| Formula | Symmetry | Case | Theory | Atomic magnetic moment of silicon [μB] | Relaxation volume [Å3] | Shortest Si-Ti interatomic distance [angstrom] |
|---|---|---|---|---|---|---|
| titanium | P6<sub>3</sub>/mmc | Si in an interstitial position (Si<sub>i</sub>) | r2SCAN | 0.0 | 18.3 | 2.34 |